r²SCAN run on TiAgGa2 (P4/mmm) finished: formation energy = -0.3 eV/atom
LAK run on alpha-SnS (Pnma), -2.25% biaxial strain in the (001) plane, other dimensions held finished: calculated band gap = 1.0 eV [measured: unstrained SnS (Pnma): band gap 1.08 eV (300 K, optical absorption)]